{"formula": "wurtzite ZnO doped with 75% Mg on the cation sites", "case": "fully relaxed, single Mg36Zn12O48 SQS", "xc": "HSE06 on r2SCAN+rVV10 geometries", "remark": "this method missed its lab check", "calculated band gap (counting any defect levels) [eV]": 4.34}
{"formula": "gas-phase dissociative electron attachment e⁻ + Mo(cod)(CO)2 → Mo(CO)2⁻ + cod", "case": "cod: 1,5-cyclooctadiene", "xc": "ωB97M-V//ωB97X-D3(BJ)", "remark": "not checked against measurements", "minimum energy thermochemically required for the reaction at 0 K [eV]": 1.76}
{"formula": "hydroxylated m-HfO2(-111) with terminal and bridging OH coverages of 2.3 and 2.3 nm⁻²", "case": "N atom (in C6H16HfN2; bonded to 2 C and Hf) of the adsorbed product of the step O-H* + O-Hf(NEtMe)3* → (O)2Hf(NEtMe)2* + HNEtMe (earlier: Hf(NEtMe)4 binds at O-H and loses NEtMe as HNEtMe), θ = 0.76 nm⁻²", "xc": "PBEsol ΔSCF on r2SCAN+rVV10 geometries", "remark": "not checked against measurements; the product may have lower forms", "binding-energy offset of the N 1s photoemission line from that of N bonded to one Hf and 2 C in Hf(NMeEt)4 gas [eV]": -0.16}
{"formula": "anatase TiO2 with 1 Dy for Ti and 1 Ta for Ti in 8 formula units", "case": "lowest arrangement found, stress-free, space group Cm", "xc": "LDA", "remark": "not checked against measurements; 4f levels left out", "calculated band gap [eV]": 2.09}
{"formula": "bare α-Al2O3 (0001) substrate", "case": "surface Al atom (bonded to 3 O, and to Cl of the adsorbate; 0.5 Å above the adsorbate-free surface's top heavy atom) beside reacted SiCl4 (split into Cl3Si (on Al and O) and Cl (on Al)), θ = 0.73 nm⁻²", "xc": "r2SCAN ΔSCF on r2SCAN+rVV10 geometries", "remark": "its lab check passed, but had no case like this; other products may be lower", "ΔEB(Al 2p3/2) relative to the substrate line [eV]": -0.85, "initial-state contribution to the Al 2p3/2 core-level shift relative to the substrate peak [eV]": -1.15, "final-state (screening) contribution to the Al 2p3/2 binding energy shift from the substrate line [eV]": 0.30}
{"formula": "the reaction AlH2Cl* → AlHCl* + H* on Ir(111)", "xc": "harmonic transition-state theory on rev-vdW-DF2", "remark": "this method missed its lab check on barriers; a bond is so stretched that an adsorbate may be little more than its pieces", "log10 kf(200 °C) in s⁻¹": 12.2, "log10 kf(300 °C) in s⁻¹": 12.4, "log10 kf(400 °C) in s⁻¹": 12.6, "log10 of the reverse rate coefficient in s⁻¹ per surface site at 300 °C, for unit coverages of the reacting species": 12.6}
{"formula": "amorphous Si3N4 with 4.3 NH2 and 4.3 NH per nm²", "case": "HfI4 adsorbed on a full inhibitor layer of acetic acid (bound by AcOH + NH2* → C2H3O2* + NH3; 4.3 per nm²), less one molecule per cell,, 1.16 nm² cell", "xc": "optB88-vdW//r2SCAN+rVV10", "remark": "not checked against measurements; one patch of a glass that a learned potential made; the slab has a lower form", "molecular adsorption energy (negative if bound) [eV]": -1.77}
{"formula": "InN (indium nitride)", "sg": "P6_3mc, hexagonal", "case": "substitutional Tl on the In site at the (10-10) IDB*, charge state 0", "xc": "r²SCAN", "remark": "not checked against measurements", "segregation energy at the site closest to the fault plane (negative = bound) [eV]": -0.028}
{"formula": "gaseous MoO2(acac)⁻", "case": "triplet, anion of: (acetylacetonato)dioxomolybdenum", "xc": "PBE0-D3(BJ)//ωB97X-D3(BJ)", "remark": "the singlet is spin-contaminated, so the true gap is probably about twice this; a ground state's spin is unsure", "singlet energy relative to the triplet (without ZPE) [eV]": 0.03}
{"formula": "amorphous SiO2 surface bearing 4.1 OH groups per nm²", "case": "reaction O-H* + HfCl4 → O-HfCl3* + HCl, in-plane cell area 1.45 nm²", "xc": "optB88-vdW//r2SCAN+rVV10", "remark": "r2SCAN+rVV10 missed its lab check on barriers; one patch of a glass that a learned potential made; the slab has a lower form", "ETS − EIS, with the adsorbed state as initial state (IS) [eV]": 0.59, "energy of the transition state with respect to the separated reactants [eV]": -0.69}
{"formula": "wurtzite-type AlN with calcium substituted on 8.33% and zirconium on 8.33% of the cation sites", "case": "zero stress, single Al40Ca4Zr4N48 SQS, homogeneous polarization switching via the nonpolar h-BN-like phase", "xc": "r²SCAN", "remark": "not checked against measurements", "polarization reversal barrier [meV per formula unit]": 204.8, "E_reversed − E_initial (dopants fixed in place) [meV per formula unit]": 14.9, "spontaneous polarization Ps (half the switched charge along c) [μC cm⁻²]": 121.7}
{"formula": "amorphous InGaZnO4 of low density (5.24 g/cm³)", "case": "O atom (bonded to 1 In, 1 Ga and 1 Zn; 3.65 Å from the defect) at interstitial H (charge +1; as a hydroxyl; nearest metals In at 2.6 Å, In at 2.7 Å, In at 2.7 Å, Zn at 2.7 Å and Zn at 3.6 Å)", "xc": "r²SCAN", "remark": "such values missed their lab check; a learned potential made the glass", "¹⁷O quadrupolar coupling constant C_Q [MHz]": 4.97, "asymmetry parameter η of the electric field gradient tensor": 0.51}
{"formula": "AlH3Cl adsorbate on the aluminum-terminated (001) face of θ-CuAl2", "xc": "RPBE//rev-vdW-DF2", "remark": "the same calculation in rev-vdW-DF2 missed its lab check", "formation energy with Al(s), HCl(g) and H2(g) as reference states [eV]": -1.68}
{"formula": "interstitial O2 in amorphous InGaZnO_x (In:Ga:Zn = 4:2:3)", "xc": "r²SCAN", "remark": "a learned potential made the glass; not checked against measurements, and a related check on crystals missed", "standard deviation of the transition level ε(-1/-2) over void-adjacent sites [eV]": 0.31, "standard deviation of the transition level ε(0/-2) over void-adjacent sites [eV]": 0.27, "standard deviation of the transition level ε(0/-1) over void-adjacent sites [eV]": 0.21}
{"formula": "the gas-phase dissociative electron attachment e⁻ + SiF4 → SiF3 + F⁻", "xc": "ωB97M-V//ωB97X-D3(BJ)", "remark": "not checked against measurements", "minimum energy thermochemically required for the reaction at 0 K [eV]": 3.68}
{"formula": "Pb2ZrTiO6 (PZT 50/50)", "sg": "R3m, rhombohedral", "case": "Zn in an interstitial position (Zn_i)", "xc": "r²SCAN", "closest zinc–oxygen distance, charge state +2 [Å]": 2.01, "closest zinc–oxygen distance, charge state +1 [Å]": 2.01, "closest zinc–oxygen distance, charge state 0 [Å]": 2.06}
{"formula": "gas-phase dissociation RhCp(CO)(PMe3)⁻ → Rh(CO)(PMe3)⁻ + Cp", "xc": "ωB97M-V//ωB97X-D3(BJ)", "remark": "not checked against measurements; the ion is at best metastable; a dipole-bound anion wouldn't show in this basis", "dissociation energy (T = 0 K) [eV]": 2.67}
{"formula": "interstitial C atom close to the interface between SiO2 and 4H-SiC(11-20)", "case": "4.7 Å deep in a-SiO2 from interface 1, coordination 2 O + 1 Si (q = +2), 1 O + 2 Si (q = -2)", "xc": "HSE06", "remark": "one site in one model; one charge is only metastable; not converged with the cell's size; this method missed its lab check", "thermodynamic transition level ε(-1/-2) relative to the 4H-SiC valence band maximum [eV]": 3.59, "(-1/-2) level below EC of 4H-SiC [eV]": -0.45, "thermodynamic transition level ε(-1/-2) relative to the valence band maximum of amorphous SiO2 [eV]": 5.89, "conduction band minimum of amorphous SiO2 minus the (-1/-2) charge transition level [eV]": 1.58}
{"formula": "bare TiN(100)", "case": "reaction Ru(chd)(CO)3 → Ru(chd)(CO)2* + CO* (Ru(chd)(CO)3 = tricarbonyl(1,3-cyclohexadiene)ruthenium) at a full inhibitor layer of butanal (bound by butanal → C4H7O* + ½ H2; 5.6 per nm²), less one molecule per cell,, 1.78 nm² cell", "xc": "r2SCAN+rVV10", "Bader charge on the reacting Ti atom in the transition state [e]": 1.88, "Bader charge on the reacting Ru atom in the transition state [e]": 0.73, "Bader charge on the reacting C atom in the transition state [e]": 0.87}
{"formula": "AuAl2 (purple plague)", "sg": "Fm-3m, cubic", "case": "Al interstitial (Al_i)", "xc": "RPBE", "remark": "not checked against measurements", "effective E_f of the defect in stoichiometric material at 300 °C [eV]": 1.41}
{"formula": "gas-phase reaction AlF3(NMe3) → AlF3 + NMe3", "xc": "ωB97M(2)//PBE0-D3(BJ)", "remark": "this method missed its lab check", "bond dissociation enthalpy at 298 K [kJ/mol]": 191.5}
{"formula": "Ge(100)-(2×1), with one SH and one H on each dimer, and every SH on the same side of the row", "case": "recoil ejection of Ge(SH) from the surface, COM kick to Ge(SH) along the outward normal, 3 Ge-Ge bonds to slab, group's Ge at depth 2.38 Å from topmost atom, A_cell = 1.28 nm², T = 0 K", "xc": "HSE06 on r2SCAN geometries", "remark": "the same calculation in r2SCAN missed its lab check on differences between elements' cohesive energies", "energy required to fully detach neutral Ge(SH) without re-optimisation of either fragment [eV]": 5.09}
{"formula": "gaseous ReH(CO)5", "xc": "ωB97M-V//PBE0-D3(BJ)", "spin multiplicity 2S+1 of the electronic ground state": 1}
{"formula": "aqueous [In(NH3)5(H2O)]³⁺", "case": "octahedral, singlet", "xc": "ωB97M-V/SMD//B3LYP-D4 with 12 explicit outer waters", "net IAO charge on the outer-sphere waters [e]": 0.39}